Simulation summary

Formula, Symmetry, System, Functional, Remark, Result
monoclinic Ag3 O4 P1, #15, -, GGA-PBE, -, mh* (harmonic average over directions) 1.607 m₀
cubic Ni1 Sc1, #221, -3% biaxial strain in the (001) plane, MS2, "doubtful: the k-mesh, or the interpolation on it, may be too coarse", average DOS within approximately ±0.2 eV of the Fermi level 0.649 states/eV per atom